{"compound": "rhombohedral CN2ScTa2", "space_group": "No. 166", "method": "r²SCAN", "incompressibility [GPa]": 302}
{"compound": "monoclinic Al4MgTe7", "space_group": "No. 5", "method": "HSEsol", "volume per atom [A^3/atom]": 31.3}
{"compound": "tetragonal B2FeO4", "space_group": "No. 82", "method": "HSE06, on the structure from r2SCAN+U", "electronic dielectric constant": 3.34}
{"compound": "monoclinic PS3V", "space_group": "No. 12", "method": "r2SCAN+rVV10", "crystallographic density D_x [g/cm3]": 3.07, "ΔE vs. competing phases [meV per atom]": -41, "cohesive energy (E_coh) [eV atom⁻¹]": 4.32}